Simulation summary

Crystal  Symmetry  Functional  Result  measured
K3Sr2NpS6  C2/m  r²SCAN+rVV10 shifted to the HSE06 gap  refractive index at 589 nm (nearly perpendicular to the ab plane) 2.18; refractive index at 589 nm (along b) 2.30; refractive index at 589 nm (at 4° from a) 2.34  -
Ta$_{3}$Pr$_{2}$O$_{8}$Se$_{2}$  Pnnm, orthorhombic  r²SCAN shifted to the HSE06 gap  refractive index at 589 nm (along a) 2.40; refractive index at 589 nm (along b) 2.49; refractive index at 589 nm (along c) 2.78  -
HfAl$_{2}$Sr$_{3}$O$_{8}$  P-3m1, trigonal  r²SCAN shifted to the HSE06 gap  refractive index at 589 nm (across c) 1.83; refractive index at 589 nm (along c) 1.87  -
Bi$_{2}$PbK$_{2}$O$_{6}$  C2/m, monoclinic  r²SCAN shifted to the HSE06 gap  refractive index at 589 nm (nearly perpendicular to the ab plane) 2.03; refractive index at 589 nm (along b) 2.22; refractive index at 589 nm (at 5° from a) 2.32  -
Cs$_{2}$Hg$_{3}$I$_{8}$·H$_{2}$O  Cm, monoclinic  r²SCAN+rVV10 shifted to the HSE06 gap  refractive index at 589 nm (along b) 2.21; refractive index at 589 nm (at 23° from a) 2.25; refractive index at 589 nm (at 41° from c) 2.38  -
Ta$_{2}$LaO$_{5}$N  Pc, monoclinic  r²SCAN shifted to the HSE06 gap  refractive index at 589 nm (at 4° from c) 2.28; refractive index at 589 nm (along b) 2.32; refractive index at 589 nm (nearly perpendicular to the bc plane) 2.50  -
BaV$_{2}$O$_{8}$Se  Pnma, orthorhombic  r²SCAN shifted to the HSE06 gap  refractive index at 589 nm (along a) 2.20; refractive index at 589 nm (along b) 2.21; refractive index at 589 nm (along c) 2.11  -
Na2RuOsO6  P21/c  r²SCAN shifted to the HSE06 gap  refractive index at 589 nm (along b) 1.69; refractive index at 589 nm (at 11° from a) 1.58; refractive index at 589 nm (at 25° from c) 1.64  -
CeSrN$_{2}$  R-3m, rhombohedral  r²SCAN shifted to the HSE06 gap  refractive index at 589 nm (across c) 3.53; refractive index at 589 nm (along c) 2.99  -
IrSi$_{3}$P$_{3}$  P1, triclinic  r²SCAN shifted to the HSE06 gap  refractive index at 589 nm (at 38° from b) 4.21; refractive index at 589 nm (at 5° from c) 4.88; refractive index at 589 nm (at 51° from a) 4.92  -
AlMg$_{14}$CuO$_{16}$  P4/mmm, tetragonal  r²SCAN shifted to the HSE06 gap  refractive index at 589 nm (across c) 1.72; refractive index at 589 nm (along c) 1.73  -
GaLiNa$_{2}$Br$_{4}$  Imma, orthorhombic  r²SCAN+rVV10 shifted to the HSE06 gap  refractive index at 589 nm (along a) 1.97; refractive index at 589 nm (along b) 1.99; refractive index at 589 nm (along c) 1.98  -
HoTb$_{2}$Li$_{3}$Se$_{6}$  C2/m, monoclinic  r²SCAN shifted to the HSE06 gap  refractive index at 589 nm (perpendicular to the ab plane) 2.54; refractive index at 589 nm (along a) 2.69; refractive index at 589 nm (along b) 2.69  -
HfBaSe$_{3}$  C2/c, monoclinic  r²SCAN+rVV10 shifted to the HSE06 gap  refractive index at 589 nm (along c) 1.73; refractive index at 589 nm (along b) 2.83; refractive index at 589 nm (perpendicular to the bc plane) 2.85  -
ThLiCsSe$_{3}$  Cmcm, orthorhombic  r²SCAN+rVV10 shifted to the HSE06 gap  refractive index at 589 nm (along a) 2.50; refractive index at 589 nm (along b) 2.28; refractive index at 589 nm (along c) 2.44  -
Ga$_{2}$Mn$_{3}$Br$_{8}$  C2/m, monoclinic  r²SCAN+U+rVV10 shifted to the HSE06 gap  refractive index at 589 nm (along b) 2.08; refractive index at 589 nm (at 6° from c) 2.10; refractive index at 589 nm (nearly perpendicular to the bc plane) 2.16  -
GdNiSO$_{7}$H$_{3}$  Pnma, orthorhombic  r²SCAN+U shifted to the HSE06 gap  refractive index at 589 nm (along a) 1.72; refractive index at 589 nm (along b) 1.70; refractive index at 589 nm (along c) 1.71  -
Sr3ScAl2O8  C2/c  r²SCAN shifted to the HSE06 gap  refractive index at 589 nm (at 57° from a) 1.86; refractive index at 589 nm (at 22° from c) 1.96; refractive index at 589 nm (along b) 2.10  -
Rh$_{3}$PdNa$_{3}$O$_{8}$  R-3m, rhombohedral  r²SCAN shifted to the HSE06 gap  refractive index at 589 nm (across c) 3.11; refractive index at 589 nm (along c) 2.38  -
NaBaUO4  I4mm  r²SCAN+U shifted to the HSE06 gap  refractive index at 589 nm (across c) 1.90; refractive index at 589 nm (along c) 1.98  -
sodium hexafluorostannate(IV)  P4$_{2}$/mnm, tetragonal  r²SCAN shifted to the HSE06 gap  refractive index at 589 nm (across c) 1.38; refractive index at 589 nm (along c) 1.39  -
InAgRb$_{2}$Cl$_{6}$  R-3, rhombohedral  r²SCAN+rVV10 shifted to the HSE06 gap  refractive index at 589 nm (across c) 1.87; refractive index at 589 nm (along c) 1.86  -
PaLiKCl$_{6}$  P-31c, trigonal  r²SCAN+rVV10 shifted to the HSE06 gap  refractive index at 589 nm (across c) 1.67; refractive index at 589 nm (along c) 1.65  -
C$_{9}$H$_{18}$N$_{4}$O$_{2}$  P-1, triclinic  r²SCAN+rVV10 shifted to the HSE06 gap  refractive index at 589 nm (at 14° from a) 1.62; refractive index at 589 nm (at 46° from b) 1.63; refractive index at 589 nm (at 40° from c) 1.70  -
C$_{20}$H$_{30}$N$_{8}$O$_{8}$  P-1, triclinic  r²SCAN+rVV10 shifted to the HSE06 gap  refractive index at 589 nm (at 13° from a) 1.52; refractive index at 589 nm (at 38° from b) 1.85; refractive index at 589 nm (at 20° from c) 1.90  -
C$_{30}$H$_{40}$N$_{2}$O$_{2}$S$_{4}$  P-1, triclinic  r²SCAN+rVV10 shifted to the HSE06 gap  refractive index at 589 nm (at 24° from b) 0.00; refractive index at 589 nm (at 42° from c) 1.60; refractive index at 589 nm (at 28° from a) 2.05  -
ScFrPo$_{2}$  P6$_{3}$/mmc, hexagonal  r²SCAN+rVV10 shifted to the HSE06 gap  refractive index at 589 nm (across c) 3.66; refractive index at 589 nm (along c) 3.32  -
Nb$_{2}$Ga$_{10}$Ca$_{9}$Si$_{6}$O$_{42}$  P1, triclinic  r²SCAN shifted to the HSE06 gap  refractive index at 589 nm (at 51° from c) 1.87; refractive index at 589 nm (at 39° from c) 1.93; refractive index at 589 nm (at 39° from a) 2.05  -
Bi4SnS7  P21/m  r²SCAN shifted to the HSE06 gap + SOC  refractive index at 589 nm (perpendicular to the ab plane) 4.02; refractive index at 589 nm (along a) 4.74; refractive index at 589 nm (along b) 5.06  -
Ta$_{4}$OTe$_{9}$I$_{4}$  C2/c, monoclinic  r²SCAN+rVV10 shifted to the HSE06 gap  refractive index at 589 nm (at 9° from a) 3.42; refractive index at 589 nm (nearly perpendicular to the ab plane) 4.13; refractive index at 589 nm (along b) 4.24  -
zinc manganese oxide  I4$_{1}$/amd, tetragonal  r²SCAN+U shifted to the HSE06 gap  refractive index at 589 nm (across c) 2.29; refractive index at 589 nm (along c) 2.01  refractive index = 2.34 (hetaerolite, at 589 nm, in the basal plane), refractive index = 2.1 (hetaerolite, at 589 nm, along c)
PtSrF$_{6}$  R-3, rhombohedral  r²SCAN shifted to the HSE06 gap  refractive index at 589 nm (across c) 1.58; refractive index at 589 nm (along c) 1.60  -